First-principles data

crystal & symmetry & case & theory & remark & formation energy relative to the most stable Co site in the extreme Cu-rich limit, where a native defect has zero formation energy [eV] & formation energy relative to the most stable Co site in the extreme Al-rich limit, where a native defect has zero formation energy [eV] & formation energy above that of the most favorable Co site, for chemical potentials at the middle of their allowed range [eV] \\
\hline
CuAl & C2/m & substitutional Co on the Al site, Al site, Wyckoff position 2d, β = 125° & RPBE & not checked against measurements; it's magnetic in only some functionals & 1.11 & 1.91 & 1.51 \\